Calculated properties

Calculations on Cd6Te5Se (Cm, no. 8) with PBEsol yield a longitudinal wave velocity of the polycrystalline aggregate of 3.242 km/s, a polycrystalline transverse sound velocity of 1.550 km/s and a Θ_D (elastic) of 161.7 K.

With r2SCAN, we obtain for SrLi2Al3 intermetallic (P6/mmm, no. 191) a frequency of the lowest Γ-point optical mode (negative values denote imaginary frequencies) of 114.0 cm-1.

With r2SCAN, we obtain for Ti2Mg intermetallic (C2/m, no. 12) an atomic volume of 18.8 Å^3/atom.

With r2SCAN, we obtain for the tungsten vanadium boride WV2B6 (P6/mmm, no. 191) an intrinsic resistivity at 300 K of 20.1 μΩ cm.